Relaxed structures from a DFT study of Nb on Si's site at the C core of the basal 90° Shockley partial in SiC (P63mc)

They can include metastable forms and reference structures, such as a clean host or a free molecule. Learned potentials proposed many of the starting structures, and made any amorphous part.

The defect in the dipole's cell (C448NbSi447, net moment 1 μB), relaxed in r2SCAN:
896
Lattice="19.5527 -20.1928 -1.5565 17.7566 20.1928 1.5522 0 0 12.3107" pbc="T T T"
C 8.885 -5.508 -0.058
Si 8.944 -2.408 -0.146
C 17.579 -17.965 -0.013
Si 19.369 -17.342 -0.008
C 19.454 -15.449 -0.01
Si 15.939 -14.796 -0.011
Si 21.243 -14.823 -0.01
C 15.97 -12.906 -0.011
C 21.284 -12.921 -0.013
Si 14.206 -12.276 -0.012
Si 19.512 -12.289 -0.012
Si 24.852 -12.308 -0.02
C 14.205 -10.403 -0.013
C 19.522 -10.397 -0.012
C 24.865 -10.396 -0.015
Si 12.429 -9.792 -0.014
Si 17.744 -9.768 -0.011
Si 23.084 -9.755 -0.013
Si 28.433 -9.757 -0.017
C 12.412 -7.918 -0.019
C 17.723 -7.876 -0.01
C 23.077 -7.844 -0.011
C 28.443 -7.828 -0.01
Si 8.882 -7.357 -0.033
Si 14.172 -7.284 -0.013
Si 19.492 -7.243 -0.011
Si 24.859 -7.197 -0.01
Si 30.235 -7.202 -0.018
C 14.13 -5.406 -0.011
C 19.44 -5.353 -0.009
C 24.831 -5.285 -0.005
C 30.261 -5.286 -0.021
Si 10.641 -4.896 -0.014
Si 5.407 -4.815 -0.017
Si 15.875 -4.75 -0.01
Si 21.204 -4.707 -0.011
Si 32.082 -4.687 -0.012
Si 26.62 -4.617 0.03
C 10.636 -3.065 0.005
C 5.489 -2.928 -0.013
C 15.772 -2.858 -0.006
C 21.09 -2.812 -0.013
C 32.164 -2.782 -0.016
Si 13.984 -2.253 -0.004
Si 3.788 -2.239 0.015
Si 19.271 -2.199 -0.009
Si 24.644 -2.115 0.01
Si 30.376 -2.106 -0.029
C 13.768 -0.363 0.01
C 19.064 -0.313 -0.005
C 36.011 -0.303 -0.005
C 26.565 -2.683 0.09
C 4.051 -0.346 0.075
Si 5.927 0.242 0.128
Si 11.967 0.242 0.119
Si 27.171 0.538 0.369
Si 9.376 0.202 1.253
C 8.057 -3.045 1.387
Si 25.081 0.535 1.402
C 8.96 2.098 1.428
C 20.23 -17.98 1.535
Si 22.037 -17.362 1.538
C 22.118 -15.465 1.53
C 16.806 -15.433 1.527
Si 18.584 -14.809 1.528
Si 23.917 -14.849 1.523
C 13.326 -12.884 1.528
C 18.623 -12.913 1.527
C 23.953 -12.937 1.521
Si 16.857 -12.282 1.526
Si 22.178 -12.295 1.525
C 11.549 -10.412 1.526
C 16.86 -10.4 1.526
C 22.191 -10.394 1.526
C 27.539 -10.404 1.522
Si 9.773 -9.81 1.524
Si 15.085 -9.778 1.526
Si 20.409 -9.762 1.527
Si 25.76 -9.752 1.524
C 9.765 -7.946 1.513
C 15.064 -7.895 1.524
C 20.393 -7.863 1.528
C 25.763 -7.83 1.528
Si 11.53 -7.329 1.527
Si 16.826 -7.258 1.527
Si 22.169 -7.225 1.528
Si 27.549 -7.185 1.533
C 6.252 -5.462 1.52
C 11.509 -5.469 1.531
C 16.774 -5.372 1.528
C 22.121 -5.331 1.529
C 27.558 -5.266 1.546
Si 8.024 -4.889 1.468
Si 13.241 -4.787 1.528
Si 18.528 -4.727 1.528
Si 23.894 -4.675 1.532
Si 29.385 -4.654 1.532
C 2.887 -2.872 1.545
C 13.163 -2.894 1.537
C 18.414 -2.834 1.529
C 23.778 -2.781 1.534
C 29.456 -2.757 1.533
Si 6.364 -2.363 1.537
Si 11.388 -2.31 1.533
Si 16.61 -2.217 1.534
Si 21.942 -2.175 1.53
Si 33.118 -2.172 1.527
C 16.391 -0.331 1.549
C 21.698 -0.293 1.527
C 33.361 -0.28 1.501
Si 19.899 0.328 1.536
Si 35.162 0.337 1.525
Si 29.927 0.395 1.524
C 14.381 2.18 1.543
C 19.726 2.22 1.537
C 24.912 2.386 1.549
Si 5.178 2.797 1.548
Si 10.746 2.765 1.519
Si 16.154 2.822 1.539
Si 21.47 2.865 1.537
Si 31.858 2.894 1.544
C 5.246 4.699 1.537
C 10.683 4.667 1.53
C 16.067 4.713 1.538
C 21.396 4.749 1.543
C 31.921 4.779 1.543
Si 7.053 5.312 1.51
Si 12.468 5.319 1.535
Si 17.838 5.355 1.539
Si 23.147 5.403 1.55
Si 28.426 5.457 1.548
C 7.076 7.234 1.527
C 12.443 7.23 1.538
C 17.798 7.251 1.541
C 23.118 7.282 1.547
C 28.426 7.321 1.542
Si 10.654 7.861 1.537
Si 16.013 7.871 1.541
Si 21.341 7.886 1.543
Si 26.651 7.914 1.548
C 10.658 9.778 1.541
C 16.007 9.766 1.543
C 21.328 9.764 1.542
C 26.644 9.775 1.539
Si 14.23 10.405 1.543
Si 19.558 10.396 1.543
Si 24.867 10.381 1.541
C 24.864 12.248 1.537
C 14.252 12.311 1.546
C 19.571 12.287 1.545
Si 16.041 12.931 1.546
Si 21.347 12.897 1.543
C 16.096 14.825 1.55
C 21.388 14.78 1.545
Si 27.663 -2.092 1.606
C 11.137 -0.419 1.626
C 1.343 -0.317 1.553
Si 3.149 0.303 1.571
Si 14.567 0.287 1.57
C 3.35 2.194 1.554
C 30.083 2.288 1.558
Si 26.663 2.991 1.601
C 26.665 4.846 1.573
Si 17.892 15.45 1.551
C 18.005 17.346 1.557
Si 16.256 17.995 1.553
C 28.157 -0.239 1.736
C 6.737 -0.527 1.768
C 8.258 -0.534 2.504
Si 8.801 -2.364 2.921
Si 8.882 -7.346 3.049
C 8.878 -5.487 3.027
Si 24.686 -2.119 3.042
C 24.414 -0.237 2.998
C 30.82 -0.248 3.014
Si 22.559 0.36 3.045
Si 7.935 2.726 2.979
C 7.95 4.648 3.028
C 17.574 -17.964 3.067
Si 19.365 -17.341 3.071
C 19.452 -15.448 3.068
Si 15.95 -14.783 3.067
Si 21.24 -14.822 3.067
C 15.977 -12.898 3.067
C 21.282 -12.92 3.065
Si 14.209 -12.279 3.068
Si 19.511 -12.288 3.066
Si 24.853 -12.309 3.058
C 14.207 -10.406 3.066
C 19.521 -10.397 3.066
C 24.867 -10.397 3.063
Si 12.433 -9.798 3.064
Si 17.742 -9.768 3.066
Si 23.085 -9.755 3.065
Si 28.433 -9.755 3.063
C 12.42 -7.93 3.059
C 17.721 -7.876 3.065
C 23.078 -7.845 3.066
C 28.442 -7.827 3.073
Si 14.174 -7.286 3.061
Si 19.49 -7.243 3.066
Si 24.859 -7.198 3.067
Si 30.235 -7.202 3.075
C 14.134 -5.408 3.061
C 19.437 -5.353 3.067
C 24.834 -5.288 3.067
C 30.263 -5.286 3.083
Si 5.406 -4.821 3.07
Si 10.617 -4.838 3.051
Si 15.876 -4.748 3.067
Si 21.201 -4.708 3.067
Si 32.089 -4.695 3.074
Si 26.623 -4.619 3.074
C 5.49 -2.943 3.083
C 10.569 -2.944 3.059
C 15.771 -2.854 3.072
C 21.083 -2.816 3.067
C 32.183 -2.801 3.079
C 26.574 -2.687 3.077
Si 3.781 -2.248 3.086
Si 13.98 -2.247 3.079
Si 19.266 -2.2 3.069
Si 30.413 -2.11 3.07
C 13.701 -0.364 3.131
C 3.968 -0.35 3.115
C 19.05 -0.316 3.065
C 36 -0.302 3.076
Si 0.502 0.321 3.095
Si 17.25 0.311 3.076
Si 32.564 0.361 3.052
C 6.064 2.132 3.072
C 11.661 2.126 3.086
C 17.071 2.204 3.075
C 22.356 2.246 3.078
C 32.71 2.255 3.077
C 27.527 2.377 3.147
Si 13.453 2.785 3.085
Si 18.826 2.843 3.074
Si 24.072 2.929 3.099
Si 34.485 2.871 3.077
Si 29.277 2.999 3.093
C 13.376 4.684 3.076
C 18.741 4.73 3.078
C 24.031 4.801 3.099
C 29.3 4.851 3.082
Si 9.756 5.287 3.063
Si 15.157 5.337 3.078
Si 20.501 5.373 3.08
Si 25.783 5.444 3.106
Si 31.07 5.435 3.082
C 9.756 7.215 3.073
C 15.122 7.241 3.079
C 20.463 7.262 3.081
C 25.77 7.31 3.091
Si 7.976 7.868 3.069
Si 13.333 7.864 3.079
Si 18.683 7.878 3.08
Si 23.994 7.902 3.085
Si 29.31 7.917 3.082
C 13.332 9.77 3.081
C 18.672 9.765 3.081
C 23.983 9.768 3.08
Si 11.554 10.424 3.08
Si 16.899 10.4 3.082
Si 22.21 10.388 3.081
C 11.569 12.347 3.084
C 16.919 12.298 3.084
C 22.215 12.268 3.082
Si 18.699 12.918 3.085
Si 23.988 12.864 3.076
Si 13.367 12.954 3.083
C 18.753 14.808 3.088
C 13.412 14.854 3.085
Si 20.538 15.427 3.087
Si 15.223 15.468 3.088
C 15.329 17.367 3.09
Si 18.91 17.979 3.097
Si 5.759 0.24 3.154
Si 11.817 0.225 3.195
Si 27.876 0.565 3.442
Si 8.325 0.215 4.301
C 8.053 -3.011 4.508
Si 29.97 0.541 4.472
C 8.789 2.085 4.506
C 20.229 -17.978 4.609
Si 22.035 -17.358 4.613
C 22.118 -15.463 4.605
C 16.804 -15.435 4.606
Si 18.583 -14.81 4.608
Si 23.917 -14.847 4.598
C 13.323 -12.891 4.607
C 18.623 -12.914 4.606
C 23.953 -12.936 4.597
Si 16.857 -12.282 4.606
Si 22.178 -12.294 4.602
C 11.55 -10.413 4.603
C 16.86 -10.399 4.605
C 22.191 -10.394 4.604
C 27.537 -10.404 4.599
Si 9.774 -9.812 4.6
Si 15.085 -9.777 4.604
Si 20.41 -9.762 4.604
Si 25.76 -9.75 4.602
C 9.766 -7.949 4.587
C 15.064 -7.894 4.602
C 20.395 -7.861 4.605
C 25.761 -7.827 4.607
Si 11.53 -7.328 4.589
Si 16.826 -7.258 4.604
Si 22.171 -7.223 4.605
Si 27.545 -7.176 4.612
C 6.256 -5.465 4.601
C 11.51 -5.465 4.581
C 16.774 -5.373 4.604
C 22.128 -5.326 4.605
C 27.535 -5.242 4.624
Si 8.019 -4.872 4.562
Si 13.25 -4.801 4.6
Si 18.529 -4.728 4.606
Si 23.905 -4.668 4.604
Si 29.34 -4.603 4.608
C 2.889 -2.866 4.626
C 13.183 -2.92 4.607
C 18.416 -2.835 4.607
C 23.813 -2.766 4.596
C 29.338 -2.629 4.605
Si 11.416 -2.366 4.621
Si 6.373 -2.3 4.617
Si 16.616 -2.218 4.61
Si 21.954 -2.173 4.598
Si 33.128 -2.173 4.609
C 1.358 -0.317 4.644
C 16.416 -0.332 4.613
C 21.699 -0.293 4.574
C 33.361 -0.281 4.607
Si 14.607 0.287 4.627
Si 19.9 0.328 4.593
Si 35.159 0.337 4.618
Si 25.121 0.387 4.598
C 3.364 2.189 4.637
C 14.399 2.181 4.617
C 19.722 2.22 4.611
C 24.959 2.285 4.631
C 30.141 2.391 4.621
Si 10.679 2.695 4.595
Si 5.197 2.784 4.631
Si 16.163 2.825 4.616
Si 21.463 2.865 4.614
Si 31.892 2.936 4.618
C 10.651 4.629 4.606
C 5.253 4.69 4.617
C 16.072 4.715 4.616
C 21.394 4.751 4.619
C 26.663 4.833 4.648
C 31.941 4.808 4.619
Si 7.059 5.3 4.589
Si 12.451 5.3 4.612
Si 17.841 5.357 4.617
Si 23.141 5.416 4.626
Si 28.426 5.447 4.631
C 7.078 7.227 4.604
C 12.434 7.221 4.615
C 17.8 7.252 4.619
C 23.115 7.29 4.624
C 28.426 7.314 4.623
Si 10.652 7.863 4.611
Si 16.014 7.872 4.618
Si 21.339 7.889 4.621
Si 26.651 7.913 4.626
C 10.658 9.78 4.617
C 16.007 9.767 4.62
C 21.327 9.766 4.62
C 26.643 9.772 4.617
Si 14.23 10.407 4.619
Si 19.557 10.396 4.621
Si 24.868 10.382 4.618
C 14.252 12.314 4.622
C 19.57 12.286 4.623
C 24.866 12.252 4.614
Si 16.041 12.932 4.623
Si 21.345 12.896 4.622
C 16.096 14.826 4.626
C 21.386 14.777 4.625
Si 17.892 15.451 4.628
C 18.003 17.35 4.635
Si 16.253 17.995 4.631
Si 27.382 -2.063 4.673
C 6.584 -0.403 4.7
Si 3.176 0.298 4.671
Si 26.669 2.973 4.675
C 11.019 -0.534 4.813
C 26.896 -0.232 4.798
C 9.482 -0.555 5.501
Si 8.977 -2.388 5.975
C 17.579 -17.965 6.142
Si 19.369 -17.342 6.148
C 19.455 -15.449 6.146
Si 15.939 -14.796 6.145
Si 21.243 -14.823 6.145
C 15.97 -12.906 6.144
C 21.284 -12.921 6.143
Si 14.206 -12.276 6.143
Si 19.513 -12.289 6.144
Si 24.853 -12.308 6.136
C 14.205 -10.403 6.142
C 19.522 -10.397 6.143
C 24.865 -10.396 6.141
Si 12.43 -9.793 6.142
Si 17.744 -9.768 6.143
Si 23.084 -9.755 6.143
Si 28.433 -9.756 6.139
C 12.413 -7.92 6.137
C 17.723 -7.877 6.142
C 23.077 -7.844 6.144
C 28.442 -7.828 6.146
Si 8.883 -7.357 6.123
Si 14.174 -7.287 6.141
Si 19.492 -7.243 6.143
Si 24.858 -7.197 6.146
Si 30.235 -7.202 6.138
C 8.89 -5.508 6.096
C 14.134 -5.412 6.141
C 19.44 -5.353 6.143
C 30.261 -5.286 6.134
Si 10.646 -4.896 6.133
Si 5.408 -4.813 6.139
Si 15.879 -4.753 6.145
Si 21.205 -4.707 6.143
Si 32.082 -4.687 6.144
C 10.654 -3.067 6.138
C 5.489 -2.926 6.145
C 15.781 -2.861 6.149
C 21.092 -2.812 6.14
C 32.164 -2.782 6.139
Si 13.996 -2.258 6.15
Si 19.274 -2.199 6.143
Si 30.376 -2.106 6.126
C 19.07 -0.314 6.142
C 24.236 -0.261 6.101
C 30.643 -0.215 6.079
Si 22.492 0.35 6.126
Si 32.497 0.372 6.125
C 11.684 2.133 6.134
C 22.346 2.245 6.149
Si 7.944 2.729 6.089
Si 13.465 2.798 6.149
C 7.954 4.652 6.124
Si 9.753 5.303 6.135
C 9.755 7.225 6.146
Si 7.975 7.871 6.145
C 24.831 -5.285 6.15
Si 26.62 -4.617 6.185
C 26.565 -2.683 6.245
Si 3.788 -2.238 6.171
Si 24.644 -2.115 6.165
C 13.8 -0.368 6.165
C 4.051 -0.345 6.232
C 36.01 -0.303 6.151
Si 12.008 0.24 6.179
Si 0.497 0.323 6.17
Si 17.261 0.309 6.151
C 6.093 2.144 6.186
C 17.07 2.203 6.156
C 32.698 2.257 6.155
C 27.515 2.354 6.226
Si 18.827 2.841 6.154
Si 24.066 2.933 6.153
Si 29.268 2.947 6.175
Si 34.481 2.867 6.159
C 13.382 4.693 6.151
C 18.742 4.729 6.156
C 24.028 4.802 6.158
C 29.293 4.819 6.168
Si 15.161 5.341 6.153
Si 20.501 5.372 6.158
Si 25.782 5.442 6.18
Si 31.063 5.424 6.16
C 15.124 7.243 6.156
C 20.463 7.261 6.16
C 25.769 7.309 6.167
Si 13.334 7.864 6.153
Si 18.683 7.878 6.159
Si 23.993 7.902 6.163
Si 29.311 7.918 6.16
C 13.334 9.769 6.156
C 18.672 9.765 6.159
C 23.983 9.768 6.158
Si 11.556 10.419 6.157
Si 16.899 10.401 6.159
Si 22.211 10.389 6.159
C 11.575 12.336 6.162
C 16.918 12.299 6.162
C 22.216 12.268 6.159
Si 18.699 12.919 6.162
Si 23.99 12.863 6.155
Si 13.37 12.951 6.163
C 13.418 14.85 6.167
C 18.753 14.809 6.166
Si 20.538 15.43 6.166
Si 15.225 15.467 6.167
C 15.335 17.365 6.17
Si 18.912 17.98 6.178
Si 5.927 0.246 6.286
Si 27.171 0.538 6.525
Si 9.398 0.212 7.346
C 8.075 -3.027 7.525
Si 8.03 -4.878 7.616
C 11.161 -0.451 7.64
Si 25.08 0.534 7.557
C 8.959 2.101 7.564
C 20.231 -17.98 7.69
C 22.119 -15.465 7.686
C 16.806 -15.433 7.683
Si 18.584 -14.808 7.683
Si 23.919 -14.85 7.679
C 13.326 -12.883 7.683
C 18.624 -12.913 7.682
C 23.953 -12.938 7.677
Si 16.857 -12.283 7.682
Si 22.178 -12.295 7.681
C 11.549 -10.412 7.682
C 16.861 -10.4 7.681
C 22.191 -10.394 7.682
C 27.539 -10.404 7.677
Si 9.773 -9.81 7.68
Si 15.085 -9.779 7.682
Si 20.409 -9.763 7.682
Si 25.76 -9.752 7.68
C 9.765 -7.945 7.669
C 15.065 -7.896 7.68
C 20.393 -7.863 7.683
C 25.762 -7.83 7.684
Si 11.53 -7.329 7.681
Si 16.828 -7.263 7.68
Si 22.168 -7.226 7.683
Si 27.549 -7.185 7.689
C 6.258 -5.457 7.674
C 11.511 -5.467 7.684
C 16.779 -5.381 7.68
C 22.121 -5.331 7.684
C 27.558 -5.266 7.701
Si 13.248 -4.796 7.679
Si 18.532 -4.73 7.683
Si 23.894 -4.675 7.687
Si 29.385 -4.654 7.687
C 2.887 -2.871 7.7
C 13.18 -2.912 7.687
C 18.424 -2.838 7.682
C 23.778 -2.781 7.689
C 29.456 -2.757 7.688
Si 6.375 -2.357 7.688
Si 11.411 -2.331 7.665
Si 16.625 -2.224 7.688
Si 21.942 -2.176 7.685
Si 33.117 -2.172 7.683
C 1.342 -0.316 7.709
C 16.427 -0.336 7.691
C 21.697 -0.293 7.682
C 33.361 -0.28 7.656
Si 3.148 0.303 7.726
Si 14.612 0.276 7.715
Si 19.899 0.327 7.69
Si 35.161 0.337 7.681
Si 29.927 0.395 7.679
C 3.351 2.195 7.709
C 14.381 2.174 7.699
C 19.726 2.219 7.693
C 30.083 2.288 7.713
C 24.911 2.386 7.705
Si 5.179 2.799 7.703
Si 10.729 2.799 7.654
Si 16.153 2.822 7.696
Si 21.469 2.864 7.692
Si 31.858 2.894 7.699
C 5.247 4.7 7.692
C 10.677 4.693 7.668
C 16.069 4.714 7.693
C 21.396 4.749 7.698
C 26.665 4.846 7.728
C 31.921 4.779 7.698
Si 7.055 5.311 7.665
Si 12.469 5.326 7.689
Si 17.839 5.355 7.694
Si 23.147 5.403 7.705
Si 28.426 5.457 7.703
C 7.077 7.233 7.682
C 12.443 7.236 7.693
C 17.799 7.251 7.696
C 23.118 7.282 7.702
C 28.426 7.321 7.698
Si 10.654 7.862 7.689
Si 16.014 7.874 7.696
Si 21.341 7.887 7.699
Si 26.651 7.914 7.703
C 10.658 9.779 7.695
C 16.008 9.768 7.697
C 21.329 9.765 7.698
C 26.644 9.775 7.695
Si 14.23 10.405 7.698
Si 19.558 10.396 7.698
Si 24.867 10.381 7.696
C 24.866 12.249 7.692
C 14.252 12.312 7.701
C 19.572 12.287 7.7
Si 16.041 12.931 7.702
Si 21.347 12.898 7.699
C 16.096 14.825 7.705
C 21.389 14.78 7.701
Si 17.891 15.45 7.706
C 18.004 17.346 7.713
Si 16.256 17.995 7.709
Si 27.662 -2.092 7.762
Si 26.663 2.991 7.756
C 6.75 -0.52 7.922
C 28.157 -0.239 7.892
C 8.294 -0.525 8.642
Si 8.812 -2.356 9.067
Si 7.939 2.717 9.132
C 17.574 -17.964 9.222
Si 19.366 -17.341 9.226
C 19.452 -15.448 9.223
Si 15.95 -14.782 9.222
Si 21.241 -14.822 9.223
C 15.977 -12.898 9.222
C 21.282 -12.92 9.22
Si 14.209 -12.278 9.223
Si 19.511 -12.289 9.221
Si 24.855 -12.31 9.214
C 14.207 -10.406 9.222
C 19.521 -10.397 9.222
C 24.867 -10.397 9.219
Si 12.432 -9.797 9.22
Si 17.743 -9.769 9.221
Si 23.085 -9.756 9.22
Si 28.433 -9.756 9.219
C 12.419 -7.928 9.216
C 17.722 -7.877 9.222
C 23.077 -7.845 9.222
C 28.442 -7.827 9.228
Si 8.884 -7.341 9.203
Si 14.175 -7.287 9.218
Si 19.491 -7.244 9.222
Si 24.859 -7.198 9.222
Si 30.235 -7.203 9.23
C 8.881 -5.478 9.179
C 14.138 -5.41 9.219
C 19.438 -5.355 9.223
C 24.833 -5.288 9.223
C 30.263 -5.286 9.239
Si 5.409 -4.819 9.223
Si 10.622 -4.834 9.205
Si 15.888 -4.763 9.222
Si 21.202 -4.709 9.223
Si 32.088 -4.695 9.23
Si 26.623 -4.619 9.23
C 5.496 -2.941 9.232
C 10.58 -2.928 9.208
C 15.801 -2.884 9.227
C 21.085 -2.817 9.223
C 32.183 -2.801 9.234
C 26.573 -2.687 9.233
Si 14.023 -2.285 9.229
Si 3.784 -2.248 9.239
Si 19.269 -2.202 9.225
Si 24.685 -2.119 9.198
Si 30.413 -2.11 9.225
C 19.054 -0.318 9.223
C 36 -0.302 9.232
C 24.413 -0.237 9.154
C 30.82 -0.248 9.17
Si 17.255 0.307 9.232
Si 22.557 0.359 9.201
Si 32.564 0.361 9.208
C 6.065 2.133 9.226
C 17.07 2.202 9.231
C 22.355 2.246 9.234
C 11.625 2.268 9.22
C 32.71 2.255 9.232
Si 13.445 2.794 9.237
Si 18.825 2.842 9.23
Si 34.485 2.871 9.232
Si 29.277 2.999 9.248
C 7.954 4.642 9.183
C 13.386 4.7 9.229
C 18.741 4.73 9.233
C 29.3 4.851 9.238
Si 9.755 5.293 9.215
Si 15.161 5.344 9.233
Si 20.5 5.373 9.236
Si 31.07 5.436 9.237
C 9.756 7.218 9.228
C 15.126 7.247 9.235
C 20.463 7.262 9.237
C 25.769 7.31 9.246
Si 7.977 7.869 9.224
Si 13.335 7.866 9.234
Si 18.683 7.878 9.236
Si 23.994 7.903 9.241
Si 29.31 7.917 9.237
C 13.333 9.772 9.237
C 18.672 9.766 9.237
C 23.983 9.769 9.236
Si 11.554 10.424 9.235
Si 16.899 10.401 9.237
Si 22.211 10.39 9.237
C 11.569 12.347 9.239
C 16.919 12.299 9.24
C 22.217 12.27 9.237
Si 18.7 12.918 9.24
Si 23.991 12.867 9.231
Si 13.367 12.954 9.239
C 18.753 14.808 9.244
C 13.412 14.853 9.241
Si 20.538 15.427 9.242
Si 15.222 15.468 9.243
C 15.328 17.367 9.245
C 13.847 -0.438 9.252
C 3.971 -0.349 9.267
Si 5.763 0.243 9.305
Si 0.502 0.321 9.251
C 27.527 2.377 9.303
Si 2.486 2.831 9.25
Si 24.071 2.929 9.255
C 24.031 4.8 9.255
Si 25.783 5.444 9.262
Si 18.91 17.98 9.253
Nb 11.804 0.191 9.436
Si 27.876 0.565 9.597
Si 8.333 0.204 10.485
Si 29.97 0.541 10.628
C 9.766 -7.946 10.741
Si 11.528 -7.325 10.745
C 11.507 -5.459 10.739
Si 8.02 -4.869 10.715
C 8.057 -3.007 10.66
C 21.697 -0.294 10.732
C 8.79 2.078 10.671
Si 7.063 5.296 10.745
C 20.23 -17.978 10.764
Si 22.036 -17.359 10.768
C 22.118 -15.464 10.76
C 16.804 -15.435 10.762
Si 18.583 -14.81 10.763
Si 23.918 -14.848 10.754
C 13.323 -12.89 10.762
C 18.623 -12.914 10.761
C 23.953 -12.937 10.753
Si 16.857 -12.282 10.762
Si 22.178 -12.295 10.758
C 11.55 -10.412 10.759
C 16.86 -10.399 10.761
C 22.191 -10.394 10.759
C 27.538 -10.405 10.754
Si 9.773 -9.81 10.754
Si 15.085 -9.777 10.76
Si 20.41 -9.762 10.76
Si 25.76 -9.751 10.758
C 15.064 -7.893 10.759
C 20.394 -7.861 10.761
C 25.761 -7.828 10.762
Si 16.827 -7.262 10.762
Si 22.171 -7.223 10.761
Si 27.545 -7.176 10.767
C 6.257 -5.463 10.755
C 16.777 -5.38 10.765
C 22.128 -5.326 10.762
C 27.535 -5.242 10.78
Si 13.248 -4.8 10.757
Si 18.53 -4.73 10.763
Si 23.905 -4.668 10.76
Si 29.34 -4.603 10.764
C 2.891 -2.865 10.779
C 13.177 -2.915 10.763
C 18.419 -2.838 10.766
C 23.812 -2.766 10.752
C 29.338 -2.629 10.76
Si 11.398 -2.374 10.797
Si 6.373 -2.3 10.768
Si 16.621 -2.224 10.767
Si 21.953 -2.173 10.755
Si 33.128 -2.173 10.765
Si 27.381 -2.063 10.828
C 6.581 -0.403 10.845
C 1.359 -0.317 10.798
C 16.425 -0.337 10.779
C 33.361 -0.281 10.763
Si 3.179 0.298 10.825
Si 14.616 0.278 10.778
Si 19.896 0.326 10.753
Si 35.159 0.338 10.774
Si 25.121 0.387 10.753
C 3.366 2.189 10.792
C 14.392 2.177 10.768
C 19.721 2.219 10.768
C 24.959 2.285 10.786
C 30.141 2.391 10.776
Si 10.662 2.725 10.759
Si 5.2 2.783 10.787
Si 16.159 2.824 10.768
Si 21.463 2.864 10.77
Si 31.892 2.936 10.773
Si 26.669 2.973 10.83
C 10.647 4.649 10.771
C 5.255 4.688 10.773
C 16.072 4.715 10.77
C 21.393 4.75 10.774
C 26.663 4.833 10.804
C 31.941 4.808 10.774
Si 12.454 5.305 10.766
Si 17.84 5.356 10.772
Si 23.14 5.416 10.781
Si 28.426 5.447 10.786
C 7.08 7.225 10.76
C 12.436 7.224 10.771
C 17.8 7.252 10.774
C 23.114 7.29 10.779
C 28.426 7.315 10.779
Si 10.652 7.861 10.769
Si 16.015 7.874 10.773
Si 21.339 7.89 10.776
Si 26.651 7.913 10.782
C 10.658 9.778 10.773
C 16.008 9.769 10.776
C 21.327 9.767 10.775
C 26.644 9.773 10.772
Si 14.23 10.408 10.775
Si 19.557 10.396 10.776
Si 24.869 10.384 10.773
C 14.252 12.314 10.778
C 19.571 12.287 10.778
C 24.868 12.255 10.769
Si 16.041 12.932 10.779
Si 21.346 12.897 10.777
C 16.096 14.826 10.781
C 21.388 14.778 10.779
Si 17.892 15.452 10.783
C 18.003 17.35 10.79
Si 16.253 17.995 10.786
C 26.896 -0.232 10.953
C 10.861 -0.552 11.155
C 9.405 -0.582 11.777
C 30.643 -0.215 12.234
C 24.236 -0.261 12.257
Si 0.499 0.323 12.324
Si 17.251 0.31 12.317
Si 22.493 0.35 12.282
Si 32.497 0.372 12.28
C 6.095 2.14 12.344
C 11.683 2.136 12.299
C 17.067 2.203 12.311
C 22.346 2.246 12.304
C 32.698 2.257 12.311
Si 7.946 2.724 12.257
Si 13.464 2.798 12.302
Si 18.825 2.84 12.309
Si 24.066 2.934 12.308
Si 29.269 2.947 12.331
Si 34.481 2.868 12.314
C 7.955 4.648 12.284
C 13.381 4.691 12.306
C 18.741 4.729 12.312
C 24.028 4.802 12.313
C 29.293 4.82 12.324
Si 9.754 5.298 12.304
Si 15.16 5.34 12.308
Si 20.501 5.372 12.314
Si 25.782 5.442 12.336
Si 31.063 5.424 12.315
C 9.756 7.222 12.308
C 15.124 7.242 12.311
C 20.463 7.261 12.315
C 25.769 7.309 12.322
Si 7.976 7.869 12.302
Si 13.334 7.864 12.309
Si 18.683 7.878 12.314
Si 23.993 7.902 12.318
Si 29.31 7.919 12.315
C 13.334 9.769 12.312
C 18.672 9.765 12.315
C 23.983 9.769 12.313
Si 11.556 10.419 12.313
Si 16.899 10.401 12.315
Si 22.211 10.389 12.314
C 11.575 12.335 12.317
C 16.919 12.299 12.317
C 22.217 12.269 12.314
Si 18.7 12.919 12.317
Si 23.991 12.864 12.31
Si 13.37 12.951 12.319
C 13.418 14.85 12.323
C 18.754 14.809 12.321
Si 20.539 15.43 12.321
Si 15.225 15.467 12.322
C 15.335 17.365 12.326
Si 18.913 17.98 12.332
C 27.515 2.354 12.381
